crystal, space group, case, method, remark, result
intermetallic AuAgSn₂(0 1 0) surface, P2₁/m, 4.3 Å thick film, PBEsol, -, density of states within about 0.2 eV of the Fermi level 0.473 states/eV per atom
cobalt nickel telluride CoNiTe₄, C2/m, "(0 1 0)-oriented surface, 5.7 Å thick film", r2SCAN, -, density of states within about 0.2 eV of the Fermi level 0.720 states/eV per atom
Hf6Sb2As, P-62m, -, PBEsol, -, density of states within about 0.2 eV of the Fermi level 0.828 states/eV per atom
Sr2P, R-3m, "(11-20) surface, 11.1 Å film", r2SCAN, -, density of states within about 0.2 eV of the Fermi level 0.316 states/eV per atom
intermetallic Mg₈Au₃Sn₂(1 1 0) surface, Cmmm, 7.6 Å thick film, HSE06, -, density of states within about 0.2 eV of the Fermi level 0.409 states/eV per atom
intermetallic Zr₄AuIn₃(1 1 0) surface, P4/mmm, 8.8 Å thick film, HSE06, -, density of states within about 0.2 eV of the Fermi level 0.802 states/eV per atom
intermetallic YNiAl₃(0 0 1) surface, Pnma, 15.8 Å thick film, r2SCAN, -, density of states within about 0.2 eV of the Fermi level 0.406 states/eV per atom
WSi, P4/nmm, "(100) surface, 11.0 Å film", HISS, -, density of states within about 0.2 eV of the Fermi level 0.394 states/eV per atom
MnFe3PtNi3, P4mm, "(110) surface, 3.7 Å film", WC, -, density of states within about 0.2 eV of the Fermi level 1.000 states/eV per atom; largest spin moment on one atom 4.106 μB
cobalt digermanide, -, "(100) slab, around 7 angstroms thick, outermost cobalt swapped out for nickel", r2SCAN, -, density of states within about 0.2 eV of the Fermi level 0.543 states/eV per atom
Zr2IrP, P21/m, -, BEEF-vdW, -, density of states within about 0.2 eV of the Fermi level 0.727 states/eV per atom
LiLaGe2, Pnma, "(001) surface, 21.5 Å film", PBEsol, -, density of states within about 0.2 eV of the Fermi level 0.289 states/eV per atom
magnesium nickel indium germanide Mg₃NiIn₃Ge₂, P6̄2m, -, r2SCAN, -, density of states within about 0.2 eV of the Fermi level 0.213 states/eV per atom
barium scandium iridium oxide BaScIrO₆, P312, "(112̄0)-oriented surface, 8.0 Å thick film", HSE06, -, density of states within about 0.2 eV of the Fermi level 0.176 states/eV per atom; spin polarisation near the Fermi level 100 %; largest spin moment on one atom 1.343 μB
intermetallic PtNi₂Cu₃(112̄0) surface, P3m1, 5.2 Å thick film, PBEsol, -, density of states within about 0.2 eV of the Fermi level 1.107 states/eV per atom; spin polarisation near the Fermi level -60.02 %; largest spin moment on one atom 0.705 μB
europium palladium phosphide EuPdP, P6₃/mmc, -, HSE12, -, density of states within about 0.2 eV of the Fermi level 0.420 states/eV per atom; spin polarisation near the Fermi level 51.90 %; largest spin moment on one atom 6.906 μB
intermetallic La₂Ni(1 1 0) surface, C2/m, 14.0 Å thick film, BLYP, -, density of states within about 0.2 eV of the Fermi level 1.284 states/eV per atom
Sc₄Te₄Se(1 1 0) surface, C2/m, 11.3 Å thick film, HISS, -, density of states within about 0.2 eV of the Fermi level 0.347 states/eV per atom
MgPd2Sb, Fm-3m, "(110) surface, 9.1 Å film", HSE06, doubtful, density of states within about 0.2 eV of the Fermi level 0.256 states/eV per atom
Cu₂HgGeSe₂Te₂, Fmm2, -, PBEsol, -, density of states within about 0.2 eV of the Fermi level 0.098 states/eV per atom; shear modulus (Hill average) 21.70 GPa; Young's modulus (Hill average) 57.99 GPa; Poisson's ratio (Hill average) 0.336; longitudinal speed of sound in a polycrystal 3.632 km/s; transverse speed of sound in a polycrystal 1.804 km/s
Pd6CuAs, I4/mmm, -, HSE06, -, density of states within about 0.2 eV of the Fermi level 0.396 states/eV per atom
intermetallic Fe₅Co₃PdNi(1 1 0) surface, P4mm, 7.6 Å thick film, HISS, -, density of states within about 0.2 eV of the Fermi level 0.176 states/eV per atom; largest spin moment on one atom 3.513 μB
zirconium nitride Zr₂N, I4₁/amd, "(0 0 1)-oriented surface, 7.1 Å thick film", PBEsol, -, density of states within about 0.2 eV of the Fermi level 0.557 states/eV per atom
W6Mo, C2/m, "(110) surface, 8.7 Å film", PBEsol, -, density of states within about 0.2 eV of the Fermi level 0.792 states/eV per atom